Simulation summary

TASK predicts that LaSc2AlN4 (Pmmm) (remark: doubtful: the gap is so narrow that the bands may be inverted) has an electron effective mass m* of 0.33 m_0.